formula  case  theory  remark  core-level Mo 3d5/2 binding energy (from the Fermi level, calibrated to one measured line) [eV]  core-level Mo 3d5/2 binding-energy shift (relative to the substrate's own line) [eV]
bare Mo(110) slab  surface Mo atom (bonded to H and 10 Mo, and to C and Al of the adsorbate; 0.2 Å above the adsorbate-free surface's top heavy atom) beside intact adsorbed AlMe2(OiPr), adsorbed at an areal density of 0.89/nm²  PBEsol ΔSCF on r2SCAN+rVV10 geometries  its lab check passed, but had no case like this; at best metastable, as a reacted form is lower  227.90  0.00